Simulation summary

Crystal & Space group & Method & Intraband plasma frequency [eV] & v_F,rms [×10⁵ m/s] & λ × ρ_0 [×10⁻¹⁶ Ω m²] & Minimum plasma energy ħω_p [eV] & Plasma frequency along the direction where it is highest [eV] & Resistivity × MFP along the best axis [×10⁻¹⁶ Ω m²] \\
\hline
Sc5Ir4Au & P4/mmm & r2SCAN & 4.36 & 6.86 & 18.9 & 4.17 & 4.73 & 15.3 \\
Co2IrGa3 & P4/mmm & r2SCAN & 4.51 & 6.32 & 16.0 & 3.34 & 4.99 & 12.7 \\
LaPd2Pt & P4/mmm, #123 & r2SCAN & 4.66 & 7.96 & 18.6 & 4.44 & 5.08 & 16.1 \\
CuGa3Mg3 & C2/m, #12 & r2SCAN & 5.62 & 8.43 & 14.3 & 4.75 & 6.49 & 11.2 \\